interstitial O near the interface of amorphous Al2O3 on amorphous InGaZnO4, 2.3 Å into the amorphous Al2O3 from interface 1, bonded to 1 Al + 1 In + 1 O at charge +1, bonded to 2 Al + 1 In at charge -2 by HSE06 (remark: one site in one model; a metastable level; includes a wider rearrangement of the stack; the defect moves or rebonds away from this site; not converged with the cell's size; this method missed its lab check; includes rebonding) -> unrelaxed trap level (-1 → -2, initial-state geometry) above the valence band top of amorphous InGaZnO₄ 3.36 eV, relaxation energy after the vertical transition from charge -1 to -2 1.95 eV, mass-weighted structural difference between the equilibrium geometries in charge states -1 and -2 11.2 amu^½ Å
oxygen vacancy (V_O) close to the interface between amorphous SiO₂ and amorphous InGaZnO₄, 4.3 Å into the amorphous InGaZnO4 from interface 2, at a site bonded to 4 Zn by HSE06 (remark: one site in one model; one charge is only metastable; the glass itself may hold the carrier; a nearby site is lower; a lower state of another sort isn't counted; not converged with the cell's size; a lower structure may be missing; this method missed its lab check) -> unrelaxed trap level (+1 → +2, initial-state geometry) above the valence band top of amorphous InGaZnO₄ 1.79 eV, relaxation energy after the vertical transition from charge +1 to +2 1.22 eV, mass-weighted structural difference between the equilibrium geometries in charge states +2 and +1 5.8 amu^½ Å